Hf<sub>2</sub>S (dihafnium sulfide) (P6<sub>3</sub>/mmc), Re-for-Hf substitution, site fraction 1/16; r2SCAN+SOC; DOS within ~0.4 eV of E<sub>F</sub> 0.305 states/eV per atom
L12 TaRh<sub>3</sub>, Pb-for-Rh substitution, site fraction 1/24; MVS; DOS within ~0.4 eV of E<sub>F</sub> 0.601 states/eV per atom
Sr<sub>3</sub>V<sub>2</sub>O<sub>5</sub>H<sub>2</sub> (Immm), N-for-O substitution (site 1 of 3), 5% N doping; DFT-r2SCAN (remark: not the ground state); DOS within ~0.4 eV of E<sub>F</sub> 0.163 states/eV per atom; spin polarisation near the Fermi level 98.84 %; cell spin magnetic moment 15 μB; maximum local spin moment 1.459 μB
TaNbCN (P3m1), Pb-for-Ta substitution (next to 6 C), site fraction 1/12; DFT-HSE06; DOS within ~0.4 eV of E<sub>F</sub> 0.272 states/eV per atom
YRuSi (P4/nmm), Ti substituting for Ru, 1 in 8; DFT-r2SCAN; DOS within ~0.4 eV of E<sub>F</sub> 0.663 states/eV per atom
Mn<sub>2</sub>FeGeN (I4/mcm); DFT-PBEsol; DOS within ~0.4 eV of E<sub>F</sub> 1.044 states/eV per atom
Fe<sub>6</sub>Co<sub>3</sub>Pt<sub>4</sub>Ni<sub>3</sub> (Cmmm), Ga-for-Co substitution (next to 8 Fe and 4 Pt), site fraction 1/6; DFT-HSE06 (remark: doubtful: the cells may be in different spin or electronic states, so their differences needn't come from the stated change); DOS within ~0.4 eV of E<sub>F</sub> 0.274 states/eV per atom; spin polarisation near the Fermi level -36.87 %; cell spin magnetic moment 56.55 μB
BaNi<sub>2</sub>SnSb (P4/nmm), neutral vacant Ba site, simulation box of 30 atoms; DFT-HSE06; DOS within ~0.4 eV of E<sub>F</sub> 0.483 states/eV per atom
Au<sub>4</sub>Cu<sub>2</sub>ZrPbTe<sub>8</sub> (Amm2); HSEsol (remark: doubtful: the cells may differ in a second way, such as a distortion that only some of them made, so their differences needn't come from the stated change); DOS within ~0.4 eV of E<sub>F</sub> 0.426 states/eV per atom; mixing enthalpy with respect to I-42m Au<sub>2</sub>CuPbTe<sub>4</sub> and I-42m Au<sub>2</sub>CuZrTe<sub>4</sub> 2.078 meV per atom
NbAu<sub>2</sub> (I4/mmm), neutral Au on the Nb site, simulation box of 27 atoms; HISS; DOS within ~0.4 eV of E<sub>F</sub> 0.502 states/eV per atom
BaRh<sub>2</sub>B<sub>2</sub> (I4/mmm), neutral H interstitial, simulation box of 25 atoms; MS-PBEl; DOS within ~0.4 eV of E<sub>F</sub> 0.283 states/eV per atom
L12 NbRu<sub>3</sub> (Pm-3m); WC; DOS within ~0.4 eV of E<sub>F</sub> 1.115 states/eV per atom
Sc<sub>2</sub>HfPt<sub>9</sub> (P4/mmm), neutral Hf on the Sc site, simulation box of 24 atoms; DFT (LDA); DOS within ~0.4 eV of E<sub>F</sub> 0.458 states/eV per atom
Ruddlesden–Popper Sr<sub>3</sub>V<sub>2</sub>O<sub>7</sub> (I4/mmm); HSEsol; DOS within ~0.4 eV of E<sub>F</sub> 0.234 states/eV per atom
ScCu<sub>5</sub> (P6/mmm), Pd-for-Cu substitution (6-fold site), 6.67% Pd doping; vdW-DF3-opt1; DOS within ~0.4 eV of E<sub>F</sub> 0.555 states/eV per atom
HfV<sub>6</sub>P<sub>4</sub> (P-6m2), neutral vanadium on the P site (9-fold site), simulation box of 33 atoms; DFT-HSE06; DOS within ~0.4 eV of E<sub>F</sub> 0.592 states/eV per atom
Hf<sub>4</sub>InC<sub>2</sub>As (P-6m2); r2SCAN+SOC; DOS within ~0.4 eV of E<sub>F</sub> 0.362 states/eV per atom
Mg<sub>4</sub>IrPdGe<sub>2</sub> (P-6m2), Sn-for-Ge substitution (next to 3 Ir), 25% Sn doping; DFT (LDA); DOS within ~0.4 eV of E<sub>F</sub> 0.213 states/eV per atom
Y<sub>4</sub>Au<sub>3</sub>Al (Pmm2), neutral vacant Y site (next to 4 Al and 3 Au), simulation box of 32 atoms; DFT-PBEsol; DOS within ~0.4 eV of E<sub>F</sub> 0.818 states/eV per atom
Mg<sub>3</sub>Ga (R-3m), neutral vacant Mg site (site 1 of 2), simulation box of 32 atoms; DFT-r2SCAN; DOS within ~0.4 eV of E<sub>F</sub> 0.352 states/eV per atom
Ir<sub>2</sub>Co (C2/m), Mn-for-Co substitution, 25% Mn doping; HSE12s; DOS within ~0.4 eV of E<sub>F</sub> 0.504 states/eV per atom; spin polarisation near the Fermi level 13.60 %; cell spin magnetic moment 10.98 μB; maximum local spin moment 4.136 μB
Ti2Al (Pnma); HSEsol; DOS within ~0.4 eV of E<sub>F</sub> 0.528 states/eV per atom
Nb<sub>2</sub>GaC (niobium gallium carbide) (R-3m), neutral Nb on the Ga site, simulation box of 28 atoms; DFT-r2SCAN; DOS within ~0.4 eV of E<sub>F</sub> 0.407 states/eV per atom
Mg<sub>14</sub>YSn (Amm2); DFT-r2SCAN; DOS within ~0.4 eV of E<sub>F</sub> 0.442 states/eV per atom